Computed values

The (110) surface of TaMo (I4/mmm) (8.0 Å film) was studied in DFT (PBEsol), where its average DOS within approximately ±0.2 eV of the Fermi level equals 1.075 states/eV per atom.
Within r2SCAN meta-GGA, KAuSe (010) (Cmcm) (12.2 Å film) is found to have an IP of 4.51 eV.
Aluminum at the zinc position (Al_Zn) in Y5AgZn2 (Fmmm) (1 in 8) was studied in r2SCAN meta-GGA, where its ΔE_sub equals -0.23 eV.
A neutral missing aluminum atom (V_Al) in ScGa3Al2N6 (P-4m2) (48-atom cell) was studied in HSE06 hybrid DFT, where its theoretical HOMO-LUMO gap equals 1.422 eV, its M_tot per cell equals 1 μ_B and its maximum site-projected spin moment equals 0.407 μ_B.
Within DFT (PBEsol), Y2PtAl (P4/mmm) is found to have a V/N of 21.6 Å^3/atom.
The (101) surface of Hf5AlPb2 (I4/mcm) (7.4 Å film) was studied in DFT (PBEsol), where its theoretical VBM–CBM gap equals 0.00 eV.
Within HSE06 hybrid DFT, Hf2CrB6 (P-31m) is found to have an average DOS within approximately ±0.4 eV of the Fermi level of 0.142 states/eV per atom, a spin polarization near the Fermi level of 41.74 % and a maximum site-projected spin moment of 2.779 μ_B.
Within TM, Sc6SiSe5 (C2/m) is found to have an average DOS within approximately ±0.4 eV of the Fermi level of 0.461 states/eV per atom.
Ta3VW2 (P4/mmm) was studied in r2SCAN meta-GGA, where its average DOS within approximately ±0.2 eV of the Fermi level equals 1.005 states/eV per atom.
Within HLE17, a freestanding sheet of SrMgBiI (R-3m) (2 layers) is found to have an electron affinity (EA) of 4.40 eV.
Within DFT (PBEsol), the (100) surface of Pd4BiAs3 (Imm2) (9.7 Å film) is found to have a surface energy per unit area of 0.84 J/m².
A (11-20) film of Zr2Zn2GaAl (about 8 Å thick) was studied in MS0, where its WF equals 4.40 eV.
Within r2SCAN meta-GGA, copper at the nickel position (Cu_Ni) (site 1 of 3) in CoNi7 (P-6m2) (1 in 21) is found to have a ΔE_sub of 0.05 eV.
Within PBEsol+D3, the (110) surface of Cs5AgBr4 (I4/mmm) (7.2 Å film) is found to have an IP of 3.33 eV.
Pt2Cu5 (C2/c) was studied in HSE06 hybrid DFT (remark: doubtful: it includes the strain energy of another functional's geometry), where its ΔEf equals -0.14 eV atom⁻¹.
Within HSE06 hybrid DFT, a neutral scandium antisite on the ruthenium site (Sc_Ru) (site 2 of 3) in Sc6Ru5Fe (Immm) (24-atom cell) is found to have an average DOS within approximately ±0.4 eV of the Fermi level of 0.412 states/eV per atom, a spin polarization near the Fermi level of 0.42 %, a M_tot per cell of 4.64 μ_B and a maximum site-projected spin moment of 2.983 μ_B.
Within r2SCAN meta-GGA, MnSnSe4 (C2/m) (remark: doubtful: it includes the strain energy of another functional's geometry) is found to have a ΔEf of -0.51 eV atom⁻¹.
Lead at the tantalum position (Pb_Ta) in 1T-tantalum disulphide (P-3m1) (1 in 18) was studied in PET-OMat-S (machine-learned potential) (remark: doubtful: it includes the strain energy of another functional's geometry), where its ΔE_sub equals 3.88 eV.
Within DFT (PBEsol), Hf4CN3 (P4/mmm) is found to have a K0 of 275 GPa.
Within r2SCAN meta-GGA, phosphorus at the antimony position (P_Sb) (site 5 of 5) in InGa7As3Sb5 (Pm) (1 in 10) is found to have a theoretical HOMO-LUMO gap of 0.000 eV.
Thallium at the indium position (Tl_In) (site 2 of 3) in Ba2Pd3AgIn4 (C222) (1 in 12) was studied in BEEF-vdW, where its average DOS within approximately ±0.4 eV of the Fermi level equals 0.598 states/eV per atom.
Within HSE06 hybrid DFT, the (010) surface of HgGeSe (P21/m) (5.9 Å film) is found to have a theoretical VBM–CBM gap of 1.19 eV.
Within HSE06 hybrid DFT, Mn3Rh2Pt (10-10) (P-3m1) (3.7 Å film) (remark: doubtful: it includes the strain energy of another functional's geometry) is found to have a surface energy per unit area of 1.97 J/m².
Within SG4, a neutral Se vacancy in Sn4SeTe3 (Cmmm) (32-atom cell) is found to have a theoretical HOMO-LUMO gap of 0.000 eV.
Within BEEF-vdW, ScSbS3 (P21/m) is found to have a theoretical VBM–CBM gap of 0.99 eV.
Within DFT (PBEsol), Ga substituting for Al (next to 6 Ag, 7 Al and 1 Y) in YAg5Al7 (C2) (1 in 14) is found to have an average DOS within approximately ±0.4 eV of the Fermi level of 0.256 states/eV per atom.
WRu2Zn (110) (P4/mmm) (6.5 Å film) was studied in HISS, where its WF equals 4.99 eV.
Pd4Cd4Ag (Imm2) was studied in r2SCAN meta-GGA, where its ΔEf equals -0.30 eV atom⁻¹.
Within DFT (PBEsol), SrAlInGe2O8 (P3) is found to have a theoretical VBM–CBM gap of 2.57 eV.
Within BEEF-vdW, Sr5Se4Te (001) (I4/m) (6.3 Å film) is found to have an electron affinity (EA) of 2.43 eV.
SnSi3C2Ge2 (Fmm2) was studied in r2SCAN meta-GGA, where its V/N equals 16.4 Å^3/atom.
Within DFT (PBEsol), neutral oxygen in an interstitial position (O_i) in HfRh2Cu (P4/mmm) (32-atom cell, from the pure elements) is found to have a formation energy E_f of -0.83 eV.